First-principles data

Ba2Cu2FeO6 [C2/m, No. 12]; r2SCAN+U; resistivity times mean free path along worst axis 169 ×10⁻¹⁶ Ω m²; spin polarisation of current 100 %